First-principles data

crystal; space group; system; functional; remark; result
NbSe4W; P-6m2; Sb_W, on 1 of 4 sublattice sites; GFN1-xTB (tight binding); doubtful: it relaxed to a cell whose proportions differ from the given one's by over 8%; density of states within about 0.4 eV of the Fermi level 0.713 states/eV per atom
C3TaW2; P-6m2; Vac_W^0, 24-site supercell; revTPSS; -; density of states within about 0.4 eV of the Fermi level 0.387 states/eV per atom
NTi; -; Vac_Ti^0, 32-site supercell; DFT-LDA; -; density of states within about 0.4 eV of the Fermi level 0.410 states/eV per atom
Si4TaTi3; Pmmm; -; r²SCAN; -; density of states within about 0.4 eV of the Fermi level 0.546 states/eV per atom
Cu2HfIn2O8Sn; Imm2; -; r²SCAN; -; "density of states within about 0.4 eV of the Fermi level 0.221 states/eV per atom; spin polarisation near the Fermi level -64.61 %; largest spin moment on one atom 0.166 μB"
Ni5Te8; P-3m1; -; GGA-PBE; -; density of states within about 0.4 eV of the Fermi level 0.606 states/eV per atom
Ga2In4NSb5; P3m1; -; GGA-PBE; -; density of states within about 0.4 eV of the Fermi level 0.142 states/eV per atom
CNNb2; Imm2; O_N, on 1 of 8 sublattice sites; GGA-PBE; -; density of states within about 0.4 eV of the Fermi level 0.467 states/eV per atom
CSi9; I-4m2; -; GFN1-xTB (tight binding); -; density of states within about 0.4 eV of the Fermi level 0.070 states/eV per atom
MgAl3B8; Pmmm; neutral Al vacancy (site 1 of 2), 48-atom cell; r²SCAN; -; density of states within about 0.4 eV of the Fermi level 0.099 states/eV per atom
Ir3Li; Imm2; Pd_Ir (next to 8 Ir and 4 Li), dopant: Pd, 16.7%; DFT-LDA; -; density of states within about 0.4 eV of the Fermi level 0.695 states/eV per atom
Al2B2NP3; Pm; -; PBE+D3(BJ); -; density of states within about 0.4 eV of the Fermi level 0.086 states/eV per atom
C5Hf8; R-3m; -; revTPSS; -; density of states within about 0.4 eV of the Fermi level 0.401 states/eV per atom
alpha-Zr; -; Hf_Zr, dopant: Hf, 4.17%; GGA-PBE; -; density of states within about 0.4 eV of the Fermi level 1.099 states/eV per atom
MoNbS2Se2; -; sheet; GGA-PBE; doubtful; density of states within about 0.4 eV of the Fermi level 0.502 states/eV per atom
Cu2FeGeS4; I-42m; neutral Ge vacancy, 32-atom cell; GGA-PBE; not the ground state; "density of states within about 0.4 eV of the Fermi level 0.475 states/eV per atom; spin polarisation near the Fermi level -0.53 %; net spin moment of the cell 14.67 μB; largest spin moment on one atom 2.946 μB"
CN2Nb2W; Amm2; Bi_Nb (next to 2 C and 4 N), on 1 of 10 sublattice sites; GGA-PBEsol; -; density of states within about 0.4 eV of the Fermi level 0.178 states/eV per atom
A15 IrMo3; -; Pt_Ir, dopant: Pt, 12.5%; r²SCAN; -; density of states within about 0.4 eV of the Fermi level 1.052 states/eV per atom
MoN; P31c; -; rev-vdW-DF2; -; density of states within about 0.4 eV of the Fermi level 0.396 states/eV per atom
Ta4N5; I4/m; neutral Ta vacancy, 36-atom cell; DFT-LDA; -; density of states within about 0.4 eV of the Fermi level 0.181 states/eV per atom
Li3TlTe3; Pm-3m; -; GGA-PBEsol; -; density of states within about 0.4 eV of the Fermi level 0.368 states/eV per atom
O8TiV3; Cm; Ti_V^0 (6-fold site), 36-site supercell; GGA-PBE; -; "density of states within about 0.4 eV of the Fermi level 0.371 states/eV per atom; spin polarisation near the Fermi level 87.19 %; net spin moment of the cell 8 μB; largest spin moment on one atom 0.984 μB"
CoFe; R-3m; -; GGA-PBEsol; doubtful; "density of states within about 0.4 eV of the Fermi level 0.739 states/eV per atom; spin polarisation near the Fermi level -57.39 %"
CoNiSi4; R-3m; O_i^0, 24-site supercell; GGA-PBEsol; -; density of states within about 0.4 eV of the Fermi level 0.180 states/eV per atom